Within B2GP-PLYP-D3(BJ)//ωB97X-D3(BJ), the gas-phase dissociative ionization e⁻ + SnMe2Br → SnMeBr⁺ + CH3 + 2 e⁻ (remark: not checked against measurements) is found to have a thermochemical threshold energy at 0 K of 9.69 eV. Within r2SCAN-D4//ωB97X-D3(BJ), the gas-phase dissociative ionization e⁻ + SiF3(dmae) → SiF2(dmae) + F⁺ + 2 e⁻ (dmae: 2-dimethylaminoethoxo) (remark: not checked against measurements) is found to have a thermochemical threshold energy at 0 K of 24.19 eV. Within PBE0-D3(BJ)//ωB97X-D3(BJ), the gas-phase dissociative electron attachment e⁻ + HfF(NMe2)2 → HfF(NMe2)⁻ + NMe2 (remark: not checked against measurements) is found to have a thermochemical threshold energy at 0 K of 3.42 eV. Within B2GP-PLYP-D3(BJ)//ωB97X-D3(BJ), the gas-phase dissociative ionization e⁻ + nPrNH2 → NH2CH2CH2 + CH3⁺ + 2 e⁻ (parent molecule: propylamine) (remark: this method's mean absolute error is over its lab check's limit) is found to have a thermochemical threshold energy at 0 K of 13.45 eV. Within ωB97M-V//ωB97X-D3(BJ), the dissociation of an isolated SiH$_2$(PH$_3$) molecule into SiH(PH$_3$) and H⁻ upon capture of a free electron (remark: not checked against measurements) is found to have a thermochemical threshold energy at 0 K of 2.48 eV. the gas-phase dissociative ionization e⁻ + TaPhF4 → TaPhF3⁺ + F + 2 e⁻ was studied in r2SCAN-D4//ωB97X-D3(BJ) (remark: not checked against measurements), where its thermochemical threshold energy at 0 K equals 12.63 eV. Within PBE0-D3(BJ)//ωB97X-D3(BJ), the electron-attachment-induced fragmentation of vapor-phase MnO$_3$Cl into MnO$_3$⁻ and neutral Cl (remark: not checked against measurements; the double hybrid and the other functionals disagree) is found to have a thermochemical threshold energy at 0 K of -1.16 eV. Within PBE0-D3(BJ)//ωB97X-D3(BJ), the gas-phase ion-pair formation e⁻ + FeH(CO) → FeH⁻ + CO⁺ + e⁻ (remark: not checked against measurements) is found to have a thermochemical threshold energy at 0 K of 14.75 eV. Within ωB97M-V//ωB97X-D3(BJ), the electron-attachment-induced fragmentation of vapor-phase PdO$_2$ into PdO⁻ and neutral O (remark: not checked against measurements; a ground state's spin is unsure; spin-contaminated) is found to have a thermochemical threshold energy at 0 K of 0.88 eV. ion-pair dissociation of gaseous BaO into Ba⁺ and O⁻ by electron impact was studied in CCSD(T)//ωB97X-D3(BJ) (remark: not checked against measurements), where its thermochemical threshold energy at 0 K equals 9.35 eV. Within B2GP-PLYP-D3(BJ)//ωB97X-D3(BJ), the gas-phase dissociative ionization e⁻ + SiF(NHMe) → Si(NHMe)⁺ + F + 2 e⁻ (remark: not checked against measurements) is found to have a thermochemical threshold energy at 0 K of 12.84 eV. Within B2GP-PLYP-D3(BJ)//ωB97X-D3(BJ), the dissociative (e, 2e) ionisation of an isolated Ni(allyl) molecule into allyl⁺ and atomic nickel (remark: not checked against measurements) is found to have a thermochemical threshold energy at 0 K of 9.89 eV.